Simulation summary

r2SCAN run on C2Li4OS5 [P1] (remark: doubtful: it includes the strain energy of another functional's geometry) finished: ΔE_mix vs. C2/c Li2CO3 and C2/c Li2CS3 = 17.59 meV atom⁻¹